First-principles data

Pt7Zn2 [P-31m, #162] by DFT (r2SCAN) → incompressibility 240 GPa
ordered MnGaAl0.5In0.5 [Amm2, #38] by DFT (r2SCAN) (remark: doubtful) → incompressibility 58 GPa
RhCo [P4mm, #99] by DFT (PBEsol) → incompressibility 243 GPa
BaRu2BP [I4mm, #107] by DFT (r2SCAN) → incompressibility 95 GPa
TaNb2 [Cmmm, #65] by DFT (PBEsol) → incompressibility 191 GPa
Fe3B4 [Immm, #71] by PET-OMat-S (machine-learned potential) → incompressibility 275 GPa
ordered Cd0.25Zn0.5Hg0.25S0.75Se0.25 [P1, #1] by Stillinger-Weber (force field) → incompressibility 71 GPa
Ir5Rh4 [I4/mmm, #139] by DFT (PBEsol) → incompressibility 348 GPa
Hf4VN4 [I4/m] by DFT (PBEsol) → incompressibility 242 GPa
ordered SrNi2Mg0.5Zn2.5 [Cmmm, #65] by PET-OMat-S (machine-learned potential) → incompressibility 71 GPa
B19 TiAu [Pmma, #51] by DFT (r2SCAN) → incompressibility 145 GPa
Co2Pt3Ni [P4/mmm] by EAM (force field) → incompressibility 228 GPa
ordered CsKTe0.25Se0.75 [I4mm, #107] by DFT (PBEsol) → incompressibility 15 GPa
PdNi5 [P-6m2] by MACE-MPA-0 (machine-learned potential) → incompressibility 197 GPa
ordered BaNiSi0.25Ge1.75 [Cm, #8] by DFT (PBEsol) → incompressibility 74 GPa
Ta2NbAl2 [P4/mbm, #127] by PET-MAD-S 1.6 (machine-learned potential) → incompressibility 164 GPa